## Ag2TeI4 in I4/m, (100) surface, 12.0 Å film
r2SCAN meta-GGA results
computed band gap: 1.15 eV

## ordered Cd0.25Zn0.75Te in #1, neutral zinc-on-cadmium antisite (Zn_Cd), 32-atom host supercell
WC results
computed widest gap near the Fermi level: 1.032 eV
computed gap between filled and empty levels: 1.032 eV

## Mn2Ga3 in #83, (100) surface, film thickness 9.0 Å
HISS results
computed band gap: 0.00 eV

## BiSBr in P21/m, sheet, 2 layers
rVV10 results
cleavage energy: 0.30 J/m²

## La5Ag3 in #123, (110) surface, film thickness 13.3 Å
MACE-MPA-0 (machine-learned potential) results
surface energy: 0.68 J/m²

## Mn6Pt2PdNi in P4mm
DFT (PBEsol) results
remark: doubtful
net magnetic moment: 1.76 μB per atom

## Ta2NbWS8 in #25, neutral tungsten-on-tantalum antisite (W_Ta) (site 2 of 2), 24-atom supercell, elemental reference states
PET-OMat-S (machine-learned potential) results
remark: doubtful: it includes the strain energy of another functional's geometry
formation energy: 0.67 eV

## HfSnS2Te2 in #10
r2SCAN+rVV10 results
density of states within about 0.2 eV of the Fermi level: 0.152 states/eV per atom

## MgLaPt in P4/nmm
DFT (PBEsol) results
elastic constant C33: 89.41 GPa
elastic constant C44: 23.70 GPa
Poisson's ratio (Hill average): 0.396
longitudinal speed of sound in a polycrystal: 3.424 km/s
transverse speed of sound in a polycrystal: 1.421 km/s
elastic Debye temperature: 168.6 K

## Ta6Ni7 in R-3m, (10-11) surface, 12.3 Å film
r2SCAN meta-GGA results
surface energy: 2.96 J/m²

## MgRuO4, (001) surface slab, approximately 8 Å in thickness, {101}-oriented with respect to the parent tetragonal axes
r2SCAN meta-GGA results
work function: 5.66 eV

## ordered Mg0.5Cd0.5S, (010) surface slab, t ≈ 13 Å, outermost Mg atoms replaced with Sn
MS1 results
electron affinity: 3.20 eV

## Pd2MnTe4 in #141, arsenic at the tellurium position (As_Te), 1 out of 16
HSE06 hybrid DFT results
remark: doubtful
substitution energy: 0.34 eV

## Ti3Nb2Al2C3 in #166, neutral aluminum vacancy (V_Al), 40-atom supercell, elemental reference states
r2SCAN meta-GGA results
formation energy: 3.35 eV

## La3ScO6 in #38, (010) surface, film thickness 4.7 Å
HSE06 hybrid DFT results
remark: doubtful: the cell's symmetry or starting geometry may have kept it from a lower structure
ionization potential: 4.56 eV

## ordered Cd0.5Hg0.5S in #115, (100) surface, film thickness 10.4 Å
r2SCAN meta-GGA results
surface energy: 0.36 J/m²

## Mg3Zn5S5Te3 in #156, antimony at the zinc position (Sb_Zn) (site 5 of 5), 1 out of 15
r2SCAN meta-GGA results
lattice constant a: 4.060 Å
lattice constant c: 27.26 Å
mean distance from the doped site to its 4 nearest neighbours: 3.001 Å
change in volume per atom: 0.726 %

## BaMgAgGa in #160, (11-20) surface, film thickness 4.7 Å
DFT-LDA results
work function: 2.76 eV

## NaAuSe2 in #14, neutral oxygen at an interstitial site (O_i), 32-atom supercell, elemental reference states
DFT (PBEsol) results
formation energy: -0.88 eV

## TlCdCrCl6 in P312, (11-20) surface, 13.0 Å film
MACE-MPA-0 (machine-learned potential) results
surface energy: 0.15 J/m²

## Mn3Si2 in #166
DFT-LDA results
density of states within about 0.4 eV of the Fermi level: 1.175 states/eV per atom
spin polarisation near the Fermi level: 34.17 %
largest spin moment on one atom: 1.368 μB

## Hf4ZrCo5 in P4/mmm, (110) surface, 4.4 Å film
DFT (PBEsol) results
mean distance to the nearest neighbour: 2.470 Å
distance between the film's outermost nuclei: 2.305 Å
shortest distance between two atoms: 2.462 Å

## Cs2Se, (010) surface slab, around 10 Å in thickness
DFT-LDA results
computed band gap: 1.60 eV

## Ag2SnSe3 in #43
DFT (PBEsol) results
lattice constant a: 8.491 Å
lattice constant b: 25.66 Å
lattice constant c: 11.81 Å